Simulation summary

Ni(acac)2 adsorbed on Al/Ni-terminated NiAl(110) precovered with 2.4 CH3 per nm², 1.64 nm² cell, acac: acetylacetonate by rev-vdW-DF2 -> shortest nickel-nickel bond from adsorbate to surface 2.56 Å, nearest surface Al distance from adsorbate Ni 2.68 Å, nearest surface Al distance from adsorbate O 1.92 Å, longest C–C bond in the adsorbed species 1.50 Å, length of the longest Ni-O bond within the adsorbed species 2.06 Å, length of the longest C-O bond within the adsorbed species 1.32 Å
bis(N,N'-diisopropylacetamidinato)nickel adsorbed on bare NiSi(010), in the setting Pnma, whose b is the shortest axis, coverage 0.44 per nm², intact by r2SCAN+rVV10 (remark: partly dissociated, with a bond stretched by over 18%; the thin slab distorts; the surface is metastable, as it has a lower form) -> shortest bond from adsorbate Ni to surface Ni 2.79 Å, minimum Ni-Si distance between adsorbate Ni and surface Si 2.44 Å, minimum N-Si distance between adsorbate N and surface Si 1.85 Å, largest change in nickel-nitrogen bond length on adsorption 0.672 Å, largest change in carbon-nitrogen bond length on adsorption 0.116 Å, largest-magnitude change in C-C bond length on adsorption (signed) -0.015 Å
Ni(dmap)2 adsorbed on Ni-terminated δ-Ni2Si(100) (axes b < a < c), dmap: 1-dimethylamino-2-propoxide by rev-vdW-DF2 -> shortest nickel-nickel bond from adsorbate to surface 2.73 Å, nearest surface Ni distance from adsorbate O 1.95 Å, carbon–carbon bond length in the adsorbate 1.52 Å, length of the longest Ni-O bond within the adsorbed species 1.87 Å, carbon–oxygen bond length in the adsorbate 1.44 Å, nickel–nitrogen bond length in the adsorbate 2.09 Å